{"compound": "LaOSe", "space_group": "I4/mmm", "method": "r2SCAN shifted to the HSE06 gap", "n(E ⊥ c) at 589 nm": 2.33, "c-axis refractive index at 589 nm": 2.58}
{"compound": "K2Ga3", "space_group": "I4/mmm", "method": "r2SCAN shifted to the HSE06 gap", "n(E ⊥ c) at 589 nm": 5.31, "c-axis refractive index at 589 nm": 4.62}
{"compound": "Rb2H2Cl3F", "space_group": "Fmm2", "method": "r2SCAN shifted to the HSE06 gap", "real part of the refractive index for E ∥ a at 589 nm": 1.51, "refractive index n along [010] at λ = 589 nm": 1.62, "c-axis refractive index at 589 nm": 1.54}
{"compound": "Gd2MgCoO6", "space_group": "R-3", "method": "r2SCAN+U shifted to the HSE06 gap", "n(E ⊥ c) at 589 nm": 2.49, "c-axis refractive index at 589 nm": 2.47}
{"compound": "Li3CuI4", "space_group": "I-42m", "method": "r2SCAN+rVV10 shifted to the HSE06 gap", "n(E ⊥ c) at 589 nm": 1.94, "c-axis refractive index at 589 nm": 1.93}
{"compound": "LiGa4I5", "space_group": "I4", "method": "r2SCAN+rVV10 shifted to the HSE06 gap", "n(E ⊥ c) at 589 nm": 3.05, "c-axis refractive index at 589 nm": 3.20}
{"compound": "C18H16N4O2S", "space_group": "P1", "method": "r2SCAN+rVV10 shifted to the HSE06 gap", "RI at 589 nm (vibration direction 31° from b)": 1.75, "refractive index at 589 nm at 42° to the c axis": 1.87, "real part of the refractive index at 589 nm with the electric field 29° off the a axis": 1.97}
{"compound": "KCrP2Se3S4", "space_group": "C2", "method": "r2SCAN+rVV10 shifted to the HSE06 gap", "c-axis refractive index at 589 nm": 2.44, "refractive index n along [010] at λ = 589 nm": 2.59, "index of refraction for 589 nm light polarized perpendicular to the bc-plane": 2.74}
{"compound": "SbAs3Te6", "space_group": "P21/m", "method": "r2SCAN+rVV10 shifted to the HSE06 gap", "refractive index n along [010] at λ = 589 nm": 4.74, "refractive index at 589 nm at 34° to the c axis": 5.21, "real part of the refractive index at 589 nm with the electric field 51° off the a axis": 6.21}
{"compound": "V3O5F3", "space_group": "Cc", "method": "r2SCAN+U shifted to the HSE06 gap", "refractive index n along [010] at λ = 589 nm": 2.26, "refractive index at 589 nm approximately along c*": 2.34, "real part of the refractive index at 589 nm with the electric field 4° off the a axis": 2.63}
{"compound": "LiAc2RuO6", "space_group": "C2/m", "method": "r2SCAN shifted to the HSE06 gap", "refractive index at 589 nm for light polarized almost perpendicular to the bc plane": 2.41, "RI at 589 nm (vibration direction 45° from b)": 2.42, "refractive index at 589 nm at 45° to the c axis": 2.46}
{"compound": "CdFe3(CO3)4", "space_group": "P1", "method": "r2SCAN+U shifted to the HSE06 gap", "RI at 589 nm (vibration direction 64° from b)": 1.66, "refractive index at 589 nm at 28° to the c axis": 1.89, "real part of the refractive index at 589 nm with the electric field 30° off the a axis": 1.89}